SnZn₃S₄ in Cmmm was studied in SevenNet-l3i5 (machine-learned potential) (remark: without LO-TO splitting), where its highest-frequency Γ mode without LO–TO splitting equals 257 cm⁻¹.
Within MACE-MPA-0 (machine-learned potential), GeSi₂O₆ in C2 (uniaxial strain ∥ [100]: +1.6%) is found to have an atomic volume of 14 Å³/atom.
Within PBE, Sr₄ScNbO₈ in C2/m is found to have an atomic volume of 15 Å³/atom.
Within r2SCAN, Ta2B in I4/mcm (on the lattice of Mo2B) is found to have an average nearest-neighbor distance of 2.382 Å and a mean distance between the tantalum site and the 15 closest atoms of 2.754 Å.
K₂TaSbO₆ in P4/mmm (under 4 GPa) was studied in PBEsol, where its cell length a equals 3.961 Å, its c lattice constant equals 7.886 Å, its mass density equals 6.402 g/cm^3, its average nearest-neighbor distance equals 2.139 Å and its mean distance between the antimony site and the 6 closest atoms equals 1.977 Å.
Within LDA, ordered Ga₀.₆₂₅Al₀.₃₇₅N in Cm (-1.2% (001) biaxial strain) is found to have a hole effective mass (harmonic mean over directions) of 0.583 m₀.
Ti3MoAl8 in Imm2 (-1% uniaxial strain along [100]) was studied in EAM (force field), where its E_strain equals 0.199 meV/atom and its σ (uniaxial, tension positive) equals -0.371 GPa.
CoPtNi2 in Cmmm was studied in EAM (force field) (remark: without LO-TO splitting), where its highest-frequency Γ mode without LO–TO splitting equals 289 cm⁻¹.